Zr₈NbV₁₅O₅₆ (space group #146)
functional: DFT-r2SCAN
ρ: 2.90 g/cm^3
signed distance to the hull of all other phases (positive above): 8 meV/atom
atomization energy per atom: 6.41 eV per atom

Ga4SnSb2Te (space group I-42m), interstitial N
functional: r²SCAN+rVV10
effective volume of one added nitrogen atom: 18.4 Å3

Mg₂₈Cd₂ZnGeO₃₂ (space group #139)
functional: r²SCANh
volume per atom: 9.7 Å3/atom

Mg₂SeS (space group #115), Cuᵢ
functional: r²SCAN, against HSE06's band edges
depth of the donor charge transition level from the CBM: 0.41 eV
depth of the defect's deepest level from the nearer band edge: 0.41 eV